Simulation summary

MN15 run on wurtzite MgSe, under uniaxial strain of -2.25% in the [11-20] direction, other dimensions fixed finished: computed smallest direct gap = 4.827 eV, energy relative to the unstrained cell = 3.181 meV/atom, uniaxial stress, positive in tension = -1.661 GPa; vs lab value: unstrained MgSe (zinc blende, F-43m): band gap = 4.05 eV (300 K)
DFT-HSE06 run on CuBSi4N4 (space group P-43m, #215) finished: computed smallest direct gap = 1.375 eV